Computed values

| compound | space group | case | functional | remark | result |
|---|---|---|---|---|---|
| Ti3Pt3Ge2Si | Imm2 | neutral Ge-on-Ti antisite (site 1 of 2), 36-atom cell | hybrid DFT (HSE06) | - | calculated largest energy gap near the Fermi level 0.822 eV; calculated energy gap between occupied and unoccupied states 0.822 eV |
| TaRu5Si4 | - | thin (101)-oriented layer, about 9 Å thick (on the ordered crystal's own axes), with Mo for the outermost Ru | DFT-PBEsol | - | D(E) averaged from about 0.2 eV below to about 0.2 eV above EF 0.548 states/eV per atom |
| Nb5Bi (100) surface | Cmmm | 9.2 Å film | rMS-RPBEl | - | vacuum work function 4.20 eV |
| ZrPt3Al2 | P63/mmc | Zn_Al, 1 in 12 | r2SCAN+rVV10 | - | energy of substitution 0.87 eV |
| ordered Sn0.3125Ge0.25Si0.4375 | Pm | neutral V_Ge (site 3 of 4), 32-atom cell, from the pure elements | DFT (LDA) | doubtful: it includes the strain energy of another functional's geometry | defect formation energy 0.79 eV |
| RbK2I3 | P-3m1 | - | PET-MAD-S 1.6 (machine-learned potential) | without LO-TO splitting | top zone-centre optical mode 127 1/cm |
| Y2Co2Zn | P4/mbm | Ga substituting for Zn, 1 in 6 | DFT-PBEsol | - | D(E) averaged from about 0.4 eV below to about 0.4 eV above EF 0.937 states/eV per atom; spin polarisation near the Fermi level -1.75 %; total magnetization of the cell 0.560 Bohr magnetons; highest spin moment of any atom 0.340 Bohr magnetons |
| Sc2SbBi (010) surface | Pbcm | 3.6 Å film | r2SCAN+SOC | - | IP 5.02 eV |